- α-trizinc divanadate, H-on-O substitution (4-fold site), 1/16 substitution: PBEsol lattice constant a 6.047 angstrom, b-axis lattice constant 11.68 angstrom, c 8.159 angstrom, average nearest-neighbor distance at the 4-coordinate dopant site 2.097 angstrom, change in average atomic volume 0.490 %